{"formula": "CdSbTe2Cl", "sg": "C2/m", "xc": "SOGGA", "formation energy [eV per atom]": -0.37}
{"formula": "CH4N2Se", "sg": "Pmc21", "case": "+1.8% shear strain between [100] and [001]", "xc": "HSE06+D3", "computed smallest direct gap [eV]": 4.038, "hole mass (harmonic mean over directions) [m_e]": 1.129, "energy relative to the unstrained cell [meV/atom]": -0.025, "shear stress [GPa]": 0.008}
{"formula": "Pb6SSe4Te", "sg": "P3m1", "xc": "hybrid DFT (HSE06)", "computed band gap [eV]": 0.84}
{"formula": "Co2FeS4", "sg": "C2/m", "xc": "DFT-PBEsol", "volume [Å³ per atom]": 13.0}